{"formula": "unsupported 6-cation-layer slab model of the rutile (P42/mnm) TiO₂ (101) surface", "case": "1 O per face swapped for 2 Cl each, both faces, 2×1 cell of area 50 Å²", "xc": "r2SCAN+rVV10", "remark": "not checked against measurements", "mean bond length of O bound to 3 cations (at the surface) [Å]": 1.99, "mean Bader charge of O bound to 3 cations (at the surface) [e]": -1.17}